Simulation summary

[r2SCAN+U] Rb2RaU2O7 (I4/mmm): sizes of spin moments (with spin-orbit coupling, U) = 0.79 μB
[r²SCAN] Sc6Pd5Pt (Immm, #71): plasma frequency = 5.64 eV, rms Fermi velocity = 6.09 ×10⁵ m/s, resistivity times mean free path = 9.84 ×10⁻¹⁶ Ω m², lowest plasma frequency = 5.27 eV, highest plasma frequency = 5.96 eV, resistivity times mean free path along best axis = 8.98 ×10⁻¹⁶ Ω m²
[r2SCAN+rVV10] Ba2Sr4N3I3 (P-3m1, #164): electron density of states mass = 2.3 m_e, effective density of conduction states at 300 K = 8.6e+19 per cm³, distance to the next conduction band = 1.03 eV, hole mass = 10 m_e, hole density of states mass = 19 m_e, effective density of valence states at 300 K = 2e+21 per cm³
[r2SCAN+rVV10] Cs3Ag2CdBr9 (P-3m1, #164): colour CIELAB (L*) = 21, colour CIELAB (a*) = 31, colour CIELAB (b*) = -12, colour CIELAB (C*) = 33
[r²SCAN] PtO(PO4) (C2/c): reflectance (450 nm) = 23 %, reflectance (550 nm) = 16 %, reflectance (633 nm) = 12 %, reflectance (650 nm) = 12 %
[r²SCAN] Sr3In2Ga3 (Cmcm, #63): nearest neighbours (Ga–Ga) = 2.69 Å, nearest neighbours (In–Ga) = 2.84 Å, nearest neighbours (Sr–Ga) = 3.30 Å
[r2SCAN+U] NaGdCoWO6 (P21, #4): elastic constant (C44) = 69.4 GPa, elastic constant (C55) = 65.5 GPa, elastic constant (C66) = 64.8 GPa, elastic constant (C15) = 5.0 GPa, elastic constant (C25) = -2.5 GPa, elastic constant (C35) = 9.1 GPa
[r2SCAN+rVV10] C16H20Br4CdN6O8 (P-1, #2): mean electron effective mass = 2.10 electron masses
[r²SCAN] NbRhIrZn (F-43m): magnetisation = 0.14 T, spin polarisation at Fermi level = -1 %
[r²SCAN] Zr2Ni9Zn (P4/mmm, #123): absorption of a small sphere in water (400 to 700 nm) = 10 μm²/μm³, absorption of a small sphere in water (700 to 1350 nm) = 2.2 μm²/μm³
[r²SCAN] Ag6SnBi (Pmm2, #25): states at Fermi level with spin-orbit coupling = 0.22 per eV per atom
[r2SCAN+rVV10] Tl2CuHgBr5 (Cmc21, #36): band centre from the valence band top (filled shells, Hg 5d) = -7.09 eV, electrons per atom (filled shells, Br 4p) = 5.4, band centre from the valence band top (filled shells, Br 4p) = -3.23 eV